Formula & Symmetry & Theory & Result \\
\hline
Ni2GeS4 & Fd-3m, No. 227 & r2SCAN+rVV10 & volume 16.5 Å³/atom \\
CaLaAgTe3 & P21/m, No. 11 & TASK & electron effective mass 0.43 m_e \\